DFT results

melt-quenched amorphous InGaZnO₄ (quench rate 3 K/ps), O atom (bonded to 1 In and 2 Ga; 2.59 Å from the defect) at an O vacancy holding one H (charge -1; as H on metal; the missing O was bonded to 2 Ga and 2 Zn; nearest metals Zn at 1.3 Å, Zn at 1.6 Å, Ga at 2.3 Å, In at 2.8 Å and Ga at 3.2 Å) by r²SCAN (remark: not checked against measurements; a learned potential made the glass; it may ionize in a larger cell; metals trap two of the electrons, and in HSE06 such forms are almost never as stable as charge +1; without the cell's charged background, about 0.2 eV higher per unit of positive charge; with the core hole its sign may differ) => initial-state O 1s binding energy relative to the average for oxygen in the defect-free film -0.55 eV, O 1s binding energy shift without final-state effects, relative to the same atom in the absence of the defect -0.22 eV
solid Ag(C8H23Si3)(C11H20N2) (C8H23Si3 has SMILES CC[Si-]([Si](C)(C)C)[Si](C)(C)C, C11H20N2 has SMILES CC(C)(C)n1[c-][n+](C(C)(C)C)cc1), molecular crystal, space group P-1, 2 formula units per primitive cell by PBE0-D4//rev-vdW-DF2 (remark: the same calculation in rev-vdW-DF2 missed its lab check on differences between like compounds) => static energy of sublimation ΔE_sub, phonons and molecular vibrations excluded 137.2 kJ/mol, enthalpy of sublimation at 298 K 133.4 kJ/mol, ΔE_disp (D4 part of the static sublimation energy) 148.3 kJ/mol
gaseous [InCl3]2, name: indium trichloride dimer by ωB97M-V//ωB97X-D3(BJ) => energy of the relaxed cation relative to the cation at the neutral geometry -1.56 eV, energy of the relaxed anion relative to the anion at the neutral geometry -1.51 eV
intermediate in the aqueous cleavage of the Si-Si bond of SiH3-SiH3 (a cluster model of silicon) by H2F3⁻, 3 further explicit waters, etchant at 1 mol/L, associative path; at this point: adduct by ωB97M-V/SMD//B3LYP-D4 => WBI(Si–Si_leaving) 0.86, intrinsic atomic orbital (IAO) charge on the Si center 0.63 e, charge of the departing Si atom in the intrinsic atomic orbital basis 0.22 e, bond order (Wiberg) of the new Si–F linkage 0.27